Compound  Symmetry  Theory  Result
ordered LiMg0.5Zn0.5N  R3m, no. 160  HSE  net magnetic moment μ 0.00 μB/atom
GaSbO4  Cmmm  r²SCAN  net magnetic moment μ 0.00 μB/atom
K2HgO2  I4/mmm  r2SCAN+rVV10  modulus of elasticity in shear 16 GPa; modulus of elasticity in tension 43 GPa
NpTi2O6  C2/m  HSE  computed band-gap energy 3.43 eV